According to GGA-PBEsol, Cs2CuAuCl6(100) (space group I4/mmm) (7.1 Å slab) has a surface formation energy of 0.1 J m⁻².
According to r2SCAN meta-GGA, a neutral Ti vacancy defect (15-fold site) in Ti10VSb5 (space group C2) (periodic cell with 32 atoms) has a density of states within about 0.4 eV of the Fermi energy of 0.958 states/eV per atom.
According to HSE06 hybrid DFT, a neutral Au-on-Zr antisite (13-fold site) in Zr6AuSn2 (space group P31m) (27-atom cell) has a density of states within about 0.4 eV of the Fermi energy of 0.673 states/eV per atom.
According to PBEsol+DMFT, VRh2Ga(100) (space group I4/mmm) (7.8 Å slab) has a highest long-lived on-site d-electron moment in the paramagnetic (PM) phase of 2.092 μB and a highest instantaneous on-site magnetic moment of the d electrons of 2.605 μB.
At the DFT-LDA level, a two-dimensional (2D) nanosheet of WSnS2Se2 (space group Cm) (1 ML) (remark: doubtful: it includes the strain energy of another functional's geometry) shows a ΔH_f of -0.3 eV per atom.
At the GGA-PBEsol level, Rb2TaF2Br4 (space group C2/m) shows a density of states within about 0.2 eV of the Fermi energy of 0.455 states/eV per atom, a Voigt–Reuss–Hill shear modulus of 5.34 GPa, a Young's modulus (Voigt–Reuss–Hill average) of 13.61 GPa, a Poisson's ratio (Hill) of 0.275, a longitudinal sound speed in the polycrystalline material of 1.960 km/s and a transverse wave speed c_T in a polycrystalline solid of 1.092 km/s.
According to HSE12s, a Pb atom occupying a Ge lattice site in stannite Cu2HgGeS4 (space group I-42m) (site fraction 1/4) has a calculated largest gap near E_F of 0.808 eV and a calculated energy gap between occupied and unoccupied states of 0.808 eV. As measured, undoped Cu2HgGeS4 (high-temperature orthorhombic, Pmn21) has a band gap of 1.6 eV.
At the GGA-PBEsol level, Ru substituting for Ti (site 1 of 2) in hexagonal BaTiO3 (space group P63/mmc) (1 in 6) shows a total magnetization of the cell of 2.001 μB and a maximum local spin moment of 1.324 μB.